Simulation summary

amorphous gallium zinc oxide (Ga:Zn = 1:2 in atomic ratio) with interstitial oxygen, mean over sites; DD-PBE0 + transition-state theory with r2SCAN prefactors (remark: a learned potential made the glass; not checked against measurements; it may sooner change its charge at some sites; a lower hop is often missed); log10 of the excess oxide-ion jump frequency per second via the lowest-barrier path, q = -2, at 100 °C 1.5; log10 of the excess oxide-ion jump frequency per second via the lowest-barrier path, q = -2, at 250 °C 4.8; log10 of the excess oxide-ion jump frequency per second via the lowest-barrier path, q = -2, at 400 °C 6.7
an O vacancy in amorphous In-Ga-Zn oxide (In:Ga:Zn = 2:3:1), mean over sites; HSE06 + transition-state theory with r2SCAN prefactors (remark: a learned potential made the glass; not checked against measurements; leaves out hops that are too fast for the theory, which lowers the mean); log₁₀ Γ$_{v}$ (Γ$_{v}$ in s⁻¹), minimum-barrier vacancy hop, charge +2, T = 400 °C 7.8
interstitial Cl in amorphous In-Ga-Zn oxide (In:Ga:Zn = 5:1:6), mean over sites; r2SCAN + transition-state theory (remark: a learned potential made the glass; not checked against measurements; a lower hop is often missed; one hop doesn't show how mobile it is); log₁₀(k/s⁻¹) for the lowest-barrier Cl hop to another site, q = -1, 100 °C -8.0; log₁₀(k/s⁻¹) for the lowest-barrier Cl hop to another site, q = -1, 250 °C -1.9; log₁₀(k/s⁻¹) for the lowest-barrier Cl hop to another site, q = -1, 400 °C 1.4
substitutional chlorine impurity (Cl_O) in an amorphous oxide of In and Zn in the atomic ratio 1:1, mean over sites; HISS + transition-state theory with r2SCAN prefactors (remark: a learned potential made the glass; not checked against measurements; a lower hop is often missed; one hop doesn't show how mobile it is); log₁₀(k/s⁻¹) for the lowest-barrier Cl hop to another site, q = +1, 100 °C -16.7; log₁₀(k/s⁻¹) for the lowest-barrier Cl hop to another site, q = +1, 250 °C -8.1; log₁₀(k/s⁻¹) for the lowest-barrier Cl hop to another site, q = +1, 400 °C -3.4